Compound  Method  Shortest bond from adsorbate Zr to surface Si [Å]  Shortest bond from adsorbate Zr to surface Zr [Å]  Shortest bond from adsorbate O to surface Si [Å]  Longest Zr-C bond length within the adsorbate [Å]  Longest C-C bond length within the adsorbate [Å]  Zr-O bond length within the adsorbate [Å]
Zr(CH3O)(MeCp)2 adsorbed on Si-terminated ZrSi2(021) (axes c < a < b)  rev-vdW-DF2  2.81  3.85  1.82  2.62  1.50  2.21